According to r2SCAN molecular dynamics, one impact of a neutral 50 eV Ar atom on clean (100) surface of silicon with buckled dimers in a p(2×2) arrangement (incident at 30° from the normal, on a line that passes 0.40 Å from Si 0.7 Å below the top and 1.33 Å from Si 1.4 Å below the top, slab at 0 K, depths below the host's highest atom, negative above it) (remark: one trajectory, not a mean) has a projectile kinetic energy at 23.2 fs of 22.46 eV, a projectile kinetic energy at 30 fs of 8.78 eV, a projectile kinetic energy at 73.4 fs of 6.23 eV, a projectile kinetic energy at 121.5 fs of 6.54 eV, a projectile kinetic energy at 156 fs of 6.64 eV and a projectile kinetic energy at 201.6 fs of 6.81 eV.
At the r2SCAN molecular dynamics level, one impact of a neutral 6.8 eV Xe atom on clean (111) surface of platinum (incident at 45° from the normal, on a line that passes 1.34 Å from Pt at the top and 1.03 Å from Pt at the top, slab at 0 K, depths below the host's highest atom, negative above it) (remark: one trajectory, not a mean) shows a projectile kinetic energy at 1.3 fs of 6.86 eV, a projectile kinetic energy at 24 fs of 6.90 eV, a projectile kinetic energy at 44.4 fs of 6.93 eV, a projectile kinetic energy at 64.8 fs of 6.84 eV, a projectile kinetic energy at 85.5 fs of 6.38 eV and a projectile kinetic energy at 107.4 fs of 5.32 eV.
At the r2SCAN molecular dynamics level, one impact of a neutral 15 eV Ar atom on clean (-111) surface of monoclinic HfO2 (incident along the normal, on a line that passes 0.80 Å from O 1.2 Å below the top and 1.59 Å from Hf 1.2 Å below the top, slab at 0 K, depths below the host's highest atom, negative above it) (remark: the total energy wasn't well conserved; one trajectory, not a mean) shows a projectile kinetic energy at 1.3 fs of 15.03 eV, a projectile kinetic energy at 8.9 fs of 15.05 eV, a projectile kinetic energy at 16.6 fs of 14.91 eV, a projectile kinetic energy at 24.3 fs of 13.70 eV, a projectile kinetic energy at 32.9 fs of 8.16 eV and a projectile kinetic energy at 41.6 fs of 1.56 eV.
According to r2SCAN molecular dynamics, one impact of a neutral 5 eV F atom on clean (110) surface of molybdenum (incident along the normal, aimed at a point 0.1 Å from the highest Mo atom, on a line that passes 0.10 Å from Mo at the top and 1.47 Å from Mo 2.1 Å below the top, slab at 0 K, depths below the host's highest atom, negative above it) (remark: the total energy wasn't well conserved; one trajectory, not a mean) has a projectile kinetic energy at 1.1 fs of 7.26 eV, a projectile kinetic energy at 8.1 fs of 8.68 eV, a projectile kinetic energy at 14.6 fs of 9.16 eV, a projectile kinetic energy at 21.1 fs of 0.04 eV, a projectile kinetic energy at 26.3 fs of 5.07 eV and a projectile kinetic energy at 34.7 fs of 5.06 eV.
At the r2SCAN molecular dynamics level, one impact of a neutral 15 eV He atom on clean (100) surface of tungsten (incident along the normal, on a line that passes 1.19 Å from W at the top and 1.11 Å from W 1.5 Å below the top, slab at 0 K, depths below the host's highest atom, negative above it) (remark: one trajectory, not a mean) shows a projectile kinetic energy at 0.5 fs of 14.96 eV, a projectile kinetic energy at 2.9 fs of 14.86 eV, a projectile kinetic energy at 5.3 fs of 14.62 eV, a projectile kinetic energy at 7.8 fs of 13.89 eV, a projectile kinetic energy at 10.4 fs of 10.46 eV and a projectile kinetic energy at 13.5 fs of 9.64 eV.
At the r2SCAN molecular dynamics level, one impact of a neutral 5 eV Ar atom on (0001) face of graphite (incident at 60° from the normal, on a line that passes 1.74 Å from C at the top and 1.03 Å from C at the top, slab at 0 K, at the moment of the greatest force on the projectile) (remark: the total energy wasn't well conserved; one trajectory, not a mean) shows a projectile kinetic energy of 3.79 eV.
According to r2SCAN molecular dynamics, one impact of a neutral 25 eV Ar atom on a-SiO2 (free OH areal density 1.4 nm⁻²) (incident along the normal, on a line that passes 1.52 Å from O 3.6 Å below the top and 1.12 Å from O 6.3 Å below the top, slab at 0 K, depths below the host's highest atom, negative above it) (remark: the total energy wasn't well conserved; one trajectory, not a mean; a learned potential made the glass) has a projectile kinetic energy at 37.5 fs of 19.01 eV, a projectile kinetic energy at 44.3 fs of 18.38 eV, a projectile kinetic energy at 67.5 fs of 1.88 eV, a projectile kinetic energy at 129 fs of 1.20 eV, a projectile kinetic energy at 250.5 fs of 1.36 eV and a projectile kinetic energy at 372 fs of 1.28 eV.
According to r2SCAN molecular dynamics, one impact of a neutral 25 eV Ar atom on ML MoS2 (incident along the normal, aimed at a point 0.1 Å from the middle of the widest gap between the top atoms, on a line that passes 1.73 Å from S at the top and 1.87 Å from S at the top, slab at 0 K, depths below the host's highest atom, negative above it) (remark: one trajectory, not a mean) has a projectile kinetic energy at 80.6 fs of 0.02 eV, a projectile kinetic energy at 164.8 fs of 0.01 eV, a projectile kinetic energy at 261.8 fs of 1.89 eV, a projectile kinetic energy at 307.9 fs of 4.92 eV and a projectile kinetic energy at 334.2 fs of 5.12 eV.
According to r2SCAN molecular dynamics, one impact of a neutral 25 eV Ne atom on GaN(0001), with three Cl for every four top Ga atoms (incident along the normal, on a line that passes 1.42 Å from Cl 1.8 Å above the top and 0.16 Å from Ga 0.1 Å below the top, slab at 0 K, depths below the host's highest atom, negative above it) (remark: one trajectory, not a mean) has a projectile kinetic energy at 0.8 fs of 25.00 eV, a projectile kinetic energy at 5 fs of 24.88 eV, a projectile kinetic energy at 9.3 fs of 23.97 eV, a projectile kinetic energy at 13.7 fs of 20.63 eV, a projectile kinetic energy at 18.5 fs of 17.74 eV and a projectile kinetic energy at 23.5 fs of 17.66 eV.
According to r2SCAN molecular dynamics, one impact of a neutral 25 eV Ar atom on bare Si0.5Ge0.5(100), with buckled dimers (p(2×2)) (incident along the normal, aimed at a point 0.1 Å from the middle of the widest gap between the top atoms, on a line that passes 0.51 Å from Ge 2.9 Å below the top and 1.52 Å from Ge 4.3 Å below the top, slab at 0 K, depths below the host's highest atom, negative above it) (remark: one trajectory, not a mean) has a projectile kinetic energy at 1.2 fs of 25.03 eV, a projectile kinetic energy at 7.1 fs of 24.99 eV, a projectile kinetic energy at 13 fs of 24.71 eV, a projectile kinetic energy at 19 fs of 23.63 eV, a projectile kinetic energy at 25.2 fs of 20.44 eV and a projectile kinetic energy at 32.2 fs of 13.54 eV.
At the r2SCAN molecular dynamics level, one impact of a neutral 15 eV Ar atom on structurally rearranged amorphous Si3N4 surface bearing NH2 and NH groups (incident along the normal, on a line that passes 1.12 Å from N 4.2 Å below the top and 0.41 Å from Si 5.2 Å below the top, slab at 0 K, at the moment of the greatest force on the projectile) (remark: the total energy wasn't well conserved; one trajectory, not a mean; a learned potential made the glass) shows a projectile kinetic energy of 7.75 eV.